Cu at the Σ7 (321)[-111] symmetric tilt grain boundary in fcc Rh (substituting for Rh 3.4 Å from the boundary plane, one solute atom per 0.81 nm²) was studied in DFT (r2SCAN) (remark: this method missed its lab check), where its E_seg relative to a substitutional site in bulk Rh (negative if bound) equals -0.12 eV.